Simulation summary

Task: estimate the PET-OMat-S (machine-learned potential) result for Cd1 Hg1 Se3 Te1 Zn2 in Cc, no. 9.
Answer: isotropic shear modulus μ (Hill approximation) 18.72 GPa, E_VRH 49.30 GPa, maximum zone-centre phonon frequency ω_max of the modelled cell 189.2 cm^-1, ΔE relative to the Cm ordered structure (67% unlike pairs) 7.586 meV/atom, Poisson's ratio (Voigt–Reuss–Hill average) 0.317 and longitudinal wave velocity of the polycrystalline aggregate 3.437 km s⁻¹

Task: estimate the PET-MAD-S 1.6 (machine-learned potential) result for Cd1 Pd3 in Pm-3m, no. 221 (keeping the Pd3In lattice).
Answer: isotropic shear modulus μ (Hill approximation) 33.24 GPa, E_VRH 92.14 GPa, elastic stiffness c11 156.0 GPa, elastic stiffness c12 123.6 GPa, elastic stiffness c44 53.59 GPa and Poisson's ratio (Voigt–Reuss–Hill average) 0.386

Task: estimate the PET-MAD-S 1.6 (machine-learned potential) result for Sn4Te5S in C2/m (remark: doubtful: it relaxed to a cell whose proportions differ from the given one's by over 8%).
Answer: isotropic shear modulus μ (Hill approximation) 13.21 GPa, E_VRH 34.23 GPa, Poisson's ratio (Voigt–Reuss–Hill average) 0.296, longitudinal wave velocity of the polycrystalline aggregate 2.752 km s⁻¹, vt (polycrystal) 1.482 km s⁻¹ and Debye temperature ΘD from the average sound velocity 155.8 K

Task: estimate the PET-OMAD-S (machine-learned potential) result for Cd2 Mg1 Te4 Zn1 in Pmm2, no. 25.
Answer: isotropic shear modulus μ (Hill approximation) 14.43 GPa, E_VRH 38.72 GPa, Poisson's ratio (Voigt–Reuss–Hill average) 0.341, longitudinal wave velocity of the polycrystalline aggregate 3.366 km s⁻¹, vt (polycrystal) 1.652 km s⁻¹ and Debye temperature ΘD from the average sound velocity 173.3 K

Q: What does PET-OMat-S (machine-learned potential) give for ZrCo7 in Fm-3m (on the lattice of ZrIr7)?
A: The isotropic shear modulus μ (Hill approximation) is 24.88 GPa, the E_VRH is 58.59 GPa, the elastic stiffness c11 is 48.84 GPa, the elastic stiffness c12 is 20.98 GPa, the elastic stiffness c44 is 36.68 GPa and the Poisson's ratio (Voigt–Reuss–Hill average) is 0.177.

Task: estimate the MACE-MPA-0 (machine-learned potential) result for Co3 Mn2 Zn1 in P-3m1, no. 164.
Answer: isotropic shear modulus μ (Hill approximation) 82.75 GPa, E_VRH 212.3 GPa, elastic stiffness c11 305.6 GPa, elastic stiffness c12 106.6 GPa, elastic stiffness c13 77.57 GPa and elastic stiffness c33 332.6 GPa

Task: estimate the PET-OMat-S (machine-learned potential) result for B2 Pd2 Sr1 in Fddd, no. 70.
Answer: isotropic shear modulus μ (Hill approximation) 28.53 GPa, E_VRH 79.18 GPa, Poisson's ratio (Voigt–Reuss–Hill average) 0.388, longitudinal wave velocity of the polycrystalline aggregate 4.867 km s⁻¹, vt (polycrystal) 2.086 km s⁻¹ and Debye temperature ΘD from the average sound velocity 276.7 K

Task: estimate the MACE-MPA-0 (machine-learned potential) result for In1 Sb3 Te4 Y8 in R-3m, no. 166.
Answer: isotropic shear modulus μ (Hill approximation) 29.66 GPa, E_VRH 75.17 GPa, elastic stiffness c11 90.87 GPa, elastic stiffness c12 29.02 GPa, elastic stiffness c13 41.83 GPa and elastic stiffness c33 77.36 GPa

Task: estimate the PET-MAD-S 1.6 (machine-learned potential) result for Hg1 K1 Rb1 Te1 in F-43m, no. 216.
Answer: isotropic shear modulus μ (Hill approximation) 8.59 GPa, E_VRH 21.76 GPa, elastic stiffness c11 23.23 GPa, elastic stiffness c12 11.60 GPa, elastic stiffness c44 11.16 GPa and Poisson's ratio (Voigt–Reuss–Hill average) 0.266

Task: estimate the GFN1-xTB (tight binding) result for Ga4As3Sb in P-4m2 (on the lattice of In4As3Sb).
Answer: isotropic shear modulus μ (Hill approximation) 19.63 GPa, E_VRH 46.29 GPa, elastic stiffness c11 50.75 GPa, elastic stiffness c12 8.99 GPa, elastic stiffness c13 12.71 GPa and elastic stiffness c33 46.13 GPa

Q: What does GFN1-xTB (tight binding) give for Al6 As5 N1 in R3, no. 146?
A: The isotropic shear modulus μ (Hill approximation) is 27.93 GPa, the E_VRH is 71.34 GPa, the elastic stiffness c11 is 103.2 GPa, the elastic stiffness c12 is 46.34 GPa, the elastic stiffness c13 is 20.91 GPa and the elastic stiffness c33 is 100.2 GPa.

Q: What does PET-OMat-S (machine-learned potential) give for FeCo2PtNi4 in Pmmm?
A: The isotropic shear modulus μ (Hill approximation) is 90.55 GPa, the E_VRH is 234.4 GPa, the Poisson's ratio (Voigt–Reuss–Hill average) is 0.294, the longitudinal wave velocity of the polycrystalline aggregate is 5.359 km s⁻¹, the vt (polycrystal) is 2.895 km s⁻¹ and the Debye temperature ΘD from the average sound velocity is 425.0 K.

Task: estimate the MACE-MPA-0 (machine-learned potential) result for Sn1 Zr2 in P6_3/mmc, no. 194.
Answer: isotropic shear modulus μ (Hill approximation) 55.65 GPa, E_VRH 144.7 GPa, elastic stiffness c11 205.1 GPa, elastic stiffness c12 99.93 GPa, elastic stiffness c13 54.46 GPa and elastic stiffness c33 256.9 GPa

Task: estimate the MACE-MPA-0 (machine-learned potential) result for In1 N5 Sc2 Y2 in C2/m, no. 12.
Answer: isotropic shear modulus μ (Hill approximation) 119.1 GPa, E_VRH 291.1 GPa, maximum zone-centre phonon frequency ω_max of the modelled cell 581.7 cm^-1, configurational energy (Imm2 ordering taken as zero) -18.11 meV/atom, Poisson's ratio (Voigt–Reuss–Hill average) 0.222 and longitudinal wave velocity of the polycrystalline aggregate 7.612 km s⁻¹

Task: estimate the PET-OMat-S+D3(BJ) (machine-learned potential) result for Cd7S2Se2Te3 in R3m.
Answer: isotropic shear modulus μ (Hill approximation) 13.30 GPa, E_VRH 36.43 GPa, elastic stiffness c11 68.52 GPa, elastic stiffness c12 35.85 GPa, elastic stiffness c13 33.43 GPa and elastic stiffness c33 75.19 GPa

Q: What does PET-OMAD-S (machine-learned potential) give for As6 B1 In5 in Pm, no. 6?
A: The isotropic shear modulus μ (Hill approximation) is 25.43 GPa, the E_VRH is 66.68 GPa, the Poisson's ratio (Voigt–Reuss–Hill average) is 0.311, the calculated Vickers hardness (empirical relation) is 3.840 GPa, the longitudinal wave velocity of the polycrystalline aggregate is 4.059 km s⁻¹ and the vt (polycrystal) is 2.126 km s⁻¹.